Calculated properties

Calculations on monoclinic Ag$_5$GaTe$_6$ [C2/m, No. 12] with r2SCAN+rVV10 yield an imaginary part of the interband dielectric function at 0.5 eV of 125, an imaginary part of the interband dielectric function at 0.75 eV of 61, an imaginary part of the interband dielectric function at 1 eV of 30, an imaginary part of the interband dielectric function at 1.25 eV of 14, an imaginary part of the interband dielectric function at 1.5 eV of 8.6 and an imaginary part of the interband dielectric function at 2 eV of 6.9.

Calculations on cubic CrMnCoGa [F-43m, No. 216] with r²SCAN yield an imaginary part of the interband dielectric function at 3 eV of 21 and an imaginary part of the interband dielectric function at 5 eV of 6.6.